Simulation summary

formula, space group, case, functional, remark, result
CO-precovered Ru(0001) (5.7 CO per nm²) with adsorbed Ru(PF3)5, -, slab cell with a surface area of 1.59 nm², rev-vdW-DF2, this method missed its lab check on clean surfaces, "adsorption energy (negative values indicate binding) -0.62 eV; E_ads − E_ads(clean surface), positive if weaker -0.12 eV"
non-crystalline In-Ga oxide of metal composition In:Ga = 1:5, -, "O atom (bonded to 3 Ga; 3.64 Å from the defect) at an O vacancy (charge 0; the missing O was bonded to 3 Ga; nearest metals Ga at 1.9 Å, Ga at 2.2 Å, Ga at 2.4 Å, Ga at 2.6 Å and Ga at 3.9 Å)", HSE06 on r²SCAN geometries, "such values missed their lab check; a learned potential made the glass; the sign means little, as η is near 1", oxygen-17 quadrupolar coupling C_Q 4.44 MHz
surface reaction C2H2(ads) + O(ads) → CHC(ads) + OH(ads) on Ir(100), -, -, r²SCAN+rVV10//rev-vdW-DF2, not checked against measurements, ΔE_rxn (species adsorbed separately) 0.09 eV
non-crystalline In-Ga oxide of metal composition In:Ga = 1:2, -, "O atom (bonded to 1 In and 2 Ga at 1.86 to 2.19 Å), non-defective cell, melt-quench realization 5", HSE06 on r²SCAN geometries, such values missed their lab check; a learned potential made the glass, oxygen-17 quadrupolar coupling C_Q 6.38 MHz
reaction MoH2Cp2* + O* → MoH2(cyclo[CCHCHCHCH])(Cp)* + OH* on Mo(110) precovered with 6.8 O per nm², -, slab cell with a surface area of 1.75 nm², RPBE//rev-vdW-DF2, "an adsorbate's ring lies on the surface, and has nearly left its metal", E_a relative to separately adsorbed reactants 1.60 eV
C on Si's site near the interface of nitrided SiO2 on the polar faces of 4H-SiC, -, "0.7 Å into the 4H-SiC from interface 1, the Si face, (0001), of 4H-SiC against nitrided SiO2, at a site bonded to 3 C + 1 N", HSE06, one site in one model; one charge is only metastable; this method missed its lab check, "trap energy E_T − E_V for the +2/+1 transition, with E_V of 4H-SiC -0.45 eV; energy of the 4H-SiC CBM above the +2/+1 transition level 3.59 eV; E_t − E_v (+2/+1), a-SiO2 2.10 eV; trap depth below the conduction band of amorphous SiO2, +2/+1 transition 5.37 eV"
silicon carbodiimide nitride (Si2CN4), Aea2, Hf-for-C substitution (Hf_C), DD-RSH-CAM, this charge state isn't settled, "nearest-neighbor Hf-N distance (charge state +1) 1.81 angstrom; off-center distance of the Hf dopant, charge state +1 1.91 angstrom; nearest-neighbor Hf-N distance (charge state 0) 1.85 angstrom; off-center distance of the Hf dopant, charge state 0 1.46 angstrom; nearest-neighbor Hf-N distance (charge state -1) 1.87 angstrom; off-center distance of the Hf dopant, charge state -1 1.31 angstrom"
Al, Fm-3m, "Be migration by the vacancy mechanism, on Al's site, paired with a vacancy of Al", PBEsol on r²SCAN geometries, not checked against measurements, "E_m (3D) 0.52 eV; peak energy of the highest impurity–vacancy exchange step, measured from the most strongly bound impurity–vacancy pair 0.52 eV; solute–vacancy binding enthalpy at 0 K (positive when the pair is bound) -0.02 eV"
gas-phase dissociative electron attachment e⁻ + MoCl3(NCMe) → MoCl3⁻ + MeCN, -, NCMe: acetonitrile, CCSD(T)//ωB97X-D3(BJ), not checked against measurements, thermochemical threshold at 0 K -1.73 eV
"Br adsorbed on clean InP(110), coverage 12.2 nm⁻²", -, 1.47 nm² slab cell, r²SCAN+rVV10, "a rebuilt layer, which a real surface needn't reach; this method missed its lab check on level shifts", "E_v of the slab's upper half relative to E_vac -6.35 eV; lowest unoccupied eigenvalue of the upper half of the slab, aligned to the vacuum level -5.02 eV"
gallium(III) phosphide (GaP), -, "complex formed by an O-for-P substitution and a Mg-for-Ga substitution (O_P–Mg_Ga), charge -2, Cs symmetry, local vibrational mode: the 3rd highest of 4, mostly of atoms other than the defect's O and Mg, in a phonon gap", r2SCAN, "its lab check passed, but had no case like this; less sure, as it changed much with one k-point", harmonic vibrational frequency 317 cm⁻¹; ω_harm (²⁶Mg substituted for ²⁴Mg at the defect Mg) 316 cm⁻¹
reactant complex of the gas-phase reaction Mo(MeCp)(CO)(NO) + Si(OH)3(Si(OH)3) → Mo(Si(OH)3)2(MeCp)(CO)(NO), -, "singlet; second reactant: a molecular model of an oxygen vacancy, which is an Si-Si bond; surface modeled: silica", r²SCAN-D4//ωB97X-D3(BJ), not checked against measurements, relative enthalpy at 298 K (vs. separated reactants) -139.3 kJ/mol
germanium (Ge), -, "complex formed by an O interstitial and substitutional As (O_i–As_Ge), q = +1, C1, experimental lattice constants", RPBE, -, average distance between the defect O and its 2 neighbouring Ge atoms in a supercell of 64 lattice sites sampled at a single k-point 1.798 angstrom
"Al,Ta:HfO2, orthorhombic Pbcn, 6.25% Al + 6.25% Ta on cation sites", -, "coherent with the (001) plane of the polar phase at -2% biaxial strain, in its own most stable orientation, one SQS supercell (Hf28Al2Ta2O64)", r²SCAN+rVV10, -, ECN(O) 2.9; average bond length l_av of O 2.059 angstrom
"sodium- and scandium-codoped wurtzite ZnO, with 8.33% and 8.33% of cation sites occupied, respectively", -, "unstressed, disorder represented by a single Zn40Na4Sc4O48 quasirandom cell", r²SCAN+rVV10, not checked against measurements, lattice constant a 3.285 angstrom; c lattice parameter 5.177 angstrom
α-cristobalite SiO2(101) surface with 4.9 single silanol groups per nm², -, "band of the rock of CH3 bonded to O (4 modes per cell) at the reacting site after the step O-Hf(OMe)3* → O-HfH(OMe)2* + H2C=O (earlier: Hf(OMe)4 monomer binds at O-H and loses OMe as MeOH), 1.6 nm² per periodic cell", PBEsol, "not checked against measurements; another conformer than in r2SCAN+rVV10; the product may have lower forms; rough, from few k-points", IR intensity per cell summed over both in-plane directions 52 km/mol